compound & space group & system & functional & mean κ$_{lat}$ at T = 295 K obtained by solving the phonon Boltzmann equation with r2SCAN force constants [W/m-K] & smallest principal value of the lattice thermal conductivity tensor at 295 K from the Boltzmann transport equation with r²SCAN [W/m-K] & anisotropy factor κ$_{lat}$(max)/κ$_{lat}$(min) at T = 295 K from the BTE with the r2SCAN meta-GGA & average phonon linewidth-to-frequency ratio at 295 K from the Boltzmann transport equation with r2SCAN [%] & Wigner coherence term as a fraction of the total lattice thermal conductivity at 295 K (r2SCAN, Boltzmann transport) [%] \\
\hline
delafossite LuAgO$_2$ & R-3m & temperature: 295 & Boltzmann equation in r2SCAN & 12.56 & 12.08 & 1.12 & 2.18 & 0.82 \\